Crystal; Symmetry; System; Functional; N(E) within ~0.2 eV of EF [states/eV per atom]
ZrTiTa2Si2; Amm2, orthorhombic; P = 9 GPa; SCAN; 0.736